Simulation summary

## dried amorphous SiO2 surface exposing strained Si sites (free OH density 1.4 nm⁻²), reaction SnCl4 → SnCl3* + Cl* (opening one of the surface's Si-O bonds), 1.45 nm² cell
r2SCAN+rVV10 results
remark: an unconfirmed saddle; one patch of a glass that a learned potential made; the slab has a lower form
Sn-O distance at the transition state (a bond that the reaction forms): 2.49 Å
Cl-Si distance at the transition state (a bond that the reaction forms): 2.90 Å
Sn-Cl distance at the transition state (a bond that the reaction breaks): 2.33 Å
O-Si distance at the transition state (a bond that the reaction breaks): 1.89 Å
lower bound on the transition state's imaginary frequency: 25 cm-1